Simulation summary

crystal & symmetry & system & experimental value & method & bulk modulus [GPa] \\
\hline
Pd₅Sr & P6/mmm, hexagonal & - & - & r²SCAN & 121 \\
cubic AsB & - & - & bulk modulus 148 GPa (cubic) & r2SCAN+rVV10 & 143 \\
Ruddlesden–Popper O₇Sr₃Zr₂ & Cmc2₁, orthorhombic & - & - & r²SCAN & 138 \\
Na8Sn3 & R-3m & - & - & r²SCAN & 19 \\
La₂O₄Sr & Fd3̄m, cubic & - & - & r²SCAN & 95 \\
B₃CrMn & Cmcm, orthorhombic & - & - & r²SCAN & 188 \\
Ag2PbF8 & C2/m & - & - & r2SCAN+rVV10 & 53 \\
TiCr2Po4 & C2/m & - & - & r²SCAN & 47 \\
Sc5Ti3N8 & R-3m & - & - & r²SCAN & 243 \\
CaAgGe2 & Pnma & - & - & r²SCAN & 61 \\
Lu(SeO3)Cl & Pnma & - & - & r²SCAN & 48 \\
NaV3O5(PO4)2 & Pna21 & - & - & r2SCAN+U & 34 \\
CrLi₄O₆Sb & C2, monoclinic & - & - & r2SCAN+U & 110 \\
Hf2FeAl3 & R-3m & - & - & r²SCAN & 132 \\
Cr₁₁Mo₅ & Pm, monoclinic & no spin & - & r2SCAN+rVV10 & 274 \\
OSn₃Ti₅ & P6₃/mcm, hexagonal & - & - & r²SCAN & 129 \\
TlMn2Cl6 & P-31m & - & - & r2SCAN+U+rVV10 & 36 \\
S₂Sc₂Te & Fddd, orthorhombic & - & - & r²SCAN & 57 \\
Be₂Ta₃ & P4/mbm, tetragonal & - & - & r²SCAN & 195 \\
rhombohedral CNi₃ & - & - & - & PBEsol & 226 \\
Ba₂OTe & P4/nmm, tetragonal & - & - & r2SCAN+rVV10 & 41 \\
SnS2 & R-3m & - & SnS2 (berndtite, P-3m1): bulk modulus 29 GPa (single crystal, linear P-V fit to 5 GPa, static compression) & r2SCAN+rVV10 & 35 \\
MgHf3N4 & C2/m & - & - & r²SCAN & 246 \\
Li₄MnNi₃O₁₆P₄ & Pm, monoclinic & - & - & r2SCAN+U & 105 \\